- amorphous InGaZnO4, O atom (bonded to 1 Ga and 3 Zn; 3.32 Å from the defect) at an O vacancy holding one H (charge +1; as H on metal; the missing O was bonded to 3 In and 1 Zn; nearest metals In at 2.1 Å, In at 2.3 Å, In at 2.4 Å, Zn at 2.4 Å and Zn at 3.0 Å): r2SCAN (remark: not checked against measurements; a learned potential made the glass; without the cell's charged background, about 0.2 eV higher per unit of positive charge; with the core hole its sign may differ) initial-state O 1s core-level shift (CLS) from the mean O binding energy in the defect-free film 0.48 eV, defect-induced initial-state shift in the O 1s binding energy of the same atom 0.05 eV